Calculated properties

compound  case  method  remark  result
adsorbed Si₃H₈ → adsorbed SiH₃SiHSiH₃ + adsorbed H on Co/Si-terminated CoSi(100) bearing 2.6 acac ligands per nm²  1.56 nm² cell, acac: acetylacetonate  harmonic transition-state theory on optB88-vdW//rev-vdW-DF2  the same calculation in rev-vdW-DF2 missed its lab check on clean surfaces' barriers  lg(k_rev/s⁻¹) at 300 °C, site-normalised, unit coverages 12.6; log10(reaction probability per collision from the gas) at 300 °C, site blocking by the layer ignored 0.0
the reaction Rh(CH2CHCHCH2)(Cp)* → Rh(cyclo[CCHCHCHCH])(CH2CHCHCH2)* + H* on Rh(211)  -  harmonic transition-state theory on r2SCAN+rVV10//rev-vdW-DF2  the same calculation in rev-vdW-DF2 missed its lab check on barriers; an adsorbate's ring lies on the surface, and has nearly left its metal; the slab's lower magnetic state isn't used  lg(k_rev/s⁻¹) at 300 °C, site-normalised, unit coverages -0.7